Calculated properties

| crystal | system | functional | minimum Hirshfeld atomic spin population ρs(Br) | highest Hirshfeld atomic spin density on any Br atom |
|---|---|---|---|---|
| gaseous IrOBr3⁻ | doublet, anion of: tribromooxoiridium | ωB97X-D3(BJ) | -0.03 | 0.04 |
| gaseous CF2Br2⁻ | doublet, anion of: dibromodifluoromethane | ωB97X-D3(BJ) | 0.19 | 0.34 |
| gaseous Ta(NtBu)Br3⁻ | doublet, anion of: tribromo(tert-butylimido)tantalum | ωB97X-D3(BJ) | 0.02 | 0.09 |
| gaseous WOBr4⁺ | doublet, rearranged, cation of: tetrabromooxotungsten | ωB97X-D3(BJ) | 0.00 | 0.49 |
| gaseous [(InBr3)2]⁻ | doublet, anion of: indium tribromide dimer | ωB97X-D3(BJ) | 0.00 | 0.16 |
| gaseous SnClBr3⁻ | doublet, anion of: tribromochlorotin | ωB97X-D3(BJ) | 0.11 | 0.25 |
| gaseous MoClBr2⁻ | quintet, anion of: dibromochloromolybdenum | ωB97X-D3(BJ) | 0.14 | 0.15 |
| gaseous NFBr2⁻ | doublet, much stretched, anion of: dibromofluoroamine | ωB97X-D3(BJ) | 0.05 | 0.19 |
| gaseous MoClBr2⁺ | triplet, cation of: dibromochloromolybdenum | ωB97X-D3(BJ) | 0.03 | 0.15 |
| gaseous MoClBr4⁻ | triplet, anion of: tetrabromochloromolybdenum | ωB97X-D3(BJ) | 0.04 | 0.11 |
| gaseous CH2Br2⁻ | doublet, in loosely held pieces, anion of: dibromomethane | ωB97X-D3(BJ) | 0.00 | 0.16 |